First-principles data

* LuBi3O6 in R-3, no. 148: HSE06 calculated largest E_g near the Fermi energy 3.610 eV, calculated electronic gap between occupied and empty levels 3.610 eV
* Ti2FeIr in Fm-3m, no. 225, neutral Ir-site vacancy, 32-atom simulation cell: r2SCAN (remark: doubtful) mean radial shift ⟨Δr⟩ of the defect's first neighbours (negative if inward) -0.081 Å, max. displacement of host atoms 0.081 Å
* Ta4AuSiC2 in P-6m2, no. 187: r2SCAN a-axis lattice constant 3.202 Å, unit cell dimension c 12.86 Å
* PbBi2Po4 in R-3m, no. 166, neutral Bi interstitial, 28-atom simulation cell: r2SCAN+rVV10 max. displacement of host atoms 0.371 Å